Simulation summary

compound, symmetry, system, functional, result
GaAlB3N5, R3m, "(11-20) plane strained biaxially by +1.5%, remaining dimensions unchanged", DFT (PBEsol), "calculated direct gap E_g,dir 3.043 eV"
NaMn2InSe4, I-42m, -, PBE+U, maximum site-projected spin moment 4.541 Bohr magnetons
Ga3BSb4, R3m, -, WC, DOS within ~0.2 eV of E_F 0.037 states/eV per atom
ordered W0.875Mo0.125, C2/m, (001)-plane biaxial strain: -2.4%, DFT (r2SCAN), DOS within ~0.2 eV of E_F 0.437 states/eV per atom; avg. in-plane stress (+ = tension) -14.38 GPa
Cs4SnPI3, P-6m2, "+1.5% strain along the [0001] axis, no transverse cell relaxation", PBE+D3, uniaxial stress σ (positive in tension) 0.659 GPa
Mg2Hg4S5Se, P3m1, -, DFT (PBE), lattice parameter along the a axis 4.215 Å; unit-cell parameter c 20.50 Å; mass per unit volume 5.739 g/cm^3; avg. NN distance r_NN 2.545 Å
HfNb2O6, P-3m1, -, MACE-MPA-0 (machine-learned potential), B_0 280 GPa
Ga2AlSbAs2, Cm, (001)-plane biaxial strain: +1%, PET-MAD-S 1.6 (machine-learned potential), E_strained − E_unstrained 1.567 meV/atom; avg. in-plane stress (+ = tension) 1.044 GPa